NbW2ReSe8 (space group P3m1) | r2SCAN | net magnetization 0.01 Bohr magnetons per atom